B2GP-PLYP-D3(BJ)//ωB97X-D3(BJ) run on neutral loss of CH2OH on electron ionization of gaseous CF3CH2OH (products: CF3⁺ + CH2OH + 2 e⁻), parent molecule: 2,2,2-trifluoroethanol (remark: this method's mean absolute error is over its lab check's limit) finished: thermodynamic threshold (T = 0 K) = 13.03 eV
PBE0-D3(BJ)//ωB97X-D3(BJ) run on gas-phase DI channel e⁻ + CoCl(CO)3 → 2e⁻ + Co(CO)3⁺ + Cl (remark: not checked against measurements; a ground state's spin is unsure) finished: thermodynamic threshold (T = 0 K) = 10.68 eV